Q: What does optB88-vdW//rev-vdW-DF2 give for SiHCl3* dissociation to SiHCl2* + Cl* over Si-precovered, Si-terminated NbSi2(10-12) (13.7 adatoms/nm²) (A = 1.53 nm²) (remark: not checked against measurements; the surface itself rearranges; the layer has a lower arrangement that the search missed)?
A: The ΔE_rxn (species adsorbed separately) is -1.16 eV.

Q: What does ωB97X-D3(BJ) give for the gas-phase redistribution reaction AlHCl2 + AlH3 → 2 AlH2Cl?
A: The length of the new aluminum–hydrogen bond in the reaction product is 1.57 angstrom, the MBO of the newly formed Al–H bond in the product is 0.95, the length of the new aluminum–chlorine bond in the reaction product is 2.10 angstrom, the MBO of the newly formed Al–Cl bond in the product is 1.18 and the Al Hirshfeld charge (product) is 0.52 e.

Q: What does ωB97M-V//ωB97X-D3(BJ) give for the gas-phase dissociative ionization e⁻ + PH2(hmds) → PH(hmds)⁺ + H + 2 e⁻ (hmds: bis(trimethylsilyl)amido) (remark: not checked against measurements)?
A: The thermochemical reaction threshold ΔE(0 K) is 9.54 eV.

Task: estimate the r²SCAN on HSE06 geometries result for Hf on Al's site next to O on N's site in wurtzite AlN [P63mc] (charge +1, spin 1/2, about C1 symmetry, nucleus: N with 4 Al at 1.88 to 1.90 Å, 3.61 Å from the atom with the most spin) (remark: in a test radical the isotropic part was over 25% off the all-electron value).
Answer: ¹⁴N Fermi contact hyperfine constant 27.5 MHz and ¹⁴N anisotropic hyperfine constant b (A∥ = a + 2b) 2.18 MHz

Q: What does HSE06 hybrid DFT give for an Ag–Li defect pair (Ag(Zn)–Li(i)) in wurtzite zinc(II) oxide [P63mc] (q = +1, S = 1/2, approximate Cs symmetry)?
A: The combined contribution of all silver atoms to the net spin magnetisation is 0.42 electrons, the combined contribution of all lithium atoms to the net spin magnetisation is 0.00 electrons, the combined contribution of all oxygen atoms to the net spin magnetisation is 0.57 electrons and the combined contribution of all zinc atoms to the net spin magnetisation is 0.02 electrons.

Q: What does LAK on r²SCAN geometries give for an O atom (bonded to 1 In, 1 Ga and 1 Zn; 3.35 Å from the defect) at an O vacancy holding one H (charge +1; as H on metal; the missing O was bonded to 1 In and 2 Zn; nearest metals Zn at 1.8 Å, In at 2.0 Å, Zn at 2.6 Å, Zn at 3.4 Å and Zn at 3.4 Å) in amorphous multicomponent oxide with In, Ga and Zn cations in a mole ratio of 2:1:3 (remark: such values missed their lab check; a learned potential made the glass)?
A: The electric quadrupole coupling constant C_Q of the O-17 nucleus is 4.04 MHz.

Task: estimate the HSE06 hybrid DFT result for Ge dangling bond back-bonded to two Ge and one O near the HfO2/Ge(001) interface (0.4 Å into the Ge from interface 2, the lower (001) face of Ge against HfO2, total charge 0, reaction: Ge• + H2 → Ge-H + H) (remark: one path at one site in one model; not checked against measurements).
Answer: E(separated products) − E(separated reactants) 1.50 eV

Q: What does ωB97M-V/SMD//B3LYP-D4 give for the aqueous cleavage of the B-O bond of B(OH)2-OSi(OH)3 (a cluster model of borosilicate glass) by HF (1 further explicit water, etchant at 1 mol/L, associative path) (remark: this method missed its lab check)?
A: The maximum Gibbs energy rise from the reactants or any minimum to a later transition state at 25 °C is 66.5 kJ/mol, the log10(k_Eyring/s⁻¹) per bond at 25 °C with 1 mol/L etchant is 1.1 and the dilute-limit log k at 25 °C (k = second-order Eyring rate constant per bond in M⁻¹ s⁻¹) is 1.1.

Q: What does harmonic transition-state theory on rev-vdW-DF2 give for the decomposition of adsorbed Al(N(CH3)2)2(Me-amd) to adsorbed Al(N(CH3)2)(Me-amd) and N(CH3)2 on the (110) surface of RuAl terminated by aluminum and ruthenium (Me-amd: N,N'-dimethylacetamidinate) (remark: this method missed its lab check on barriers)?
A: The base-10 logarithm of the forward reaction rate constant in s⁻¹ at 200 °C is 7.0, the base-10 logarithm of the forward reaction rate constant in s⁻¹ at 300 °C is 8.0, the base-10 logarithm of the forward reaction rate constant in s⁻¹ at 400 °C is 8.7, the log10(k_rev/s⁻¹) at 300 °C, per site at unit coverages is 2.9 and the log10 γ at 300 °C, γ = reaction probability per gas-surface collision is 0.0.

Q: What does HSE06 hybrid DFT give for a Lu–Lu defect pair (Lu(Hf)–Lu(Hf)) in baddeleyite-type hafnium dioxide (M_tot = 1 μ_B at q = -1, M_tot = 0 μ_B at q = -2, metastable state at q = -2) (remark: one charge is never the lowest (negative U); the pair isn't bound at some charges; the host also self-traps holes; such energies were too low in their lab check)?
A: The Franck-Condon photoionization energy for hole release from charge -1 is 2.20 eV.

Task: estimate the HSE06 hybrid DFT result for Hf on Al's site next to a vacancy of O in θ-Al2O3 [C2/m] (in its lowest form at each charge) (remark: the supercell may bias an open shell's anisotropy; not checked against measurements).
Answer: formation energy relative to the unstrained crystal at -1.5% hydrostatic volume strain, defect charge 0 127 meV, formation energy relative to the unstrained crystal at +1.5% hydrostatic volume strain, defect charge 0 -128 meV, formation energy at -2% (001) biaxial strain relative to the unstrained crystal, q = 0 312 meV, formation energy at +2% (001) biaxial strain relative to the unstrained crystal, q = 0 -341 meV, ΔE^f (q = 0, σ ∥ [100], ε = -1%) 8 meV and ΔE^f (q = 0, σ ∥ [100], ε = +1%) -8 meV

Task: estimate the r²SCAN-D4//ωB97X-D3(BJ) result for the gas-phase oxidative addition NbHCp2 + CH3OH → NbH2(CH3O)Cp2 (remark: the same calculation in ωB97M-V missed its lab check on activation energies).
Answer: activation enthalpy ΔH‡ at 298 K for the singlet pathway from isolated reactants -0.6 kJ/mol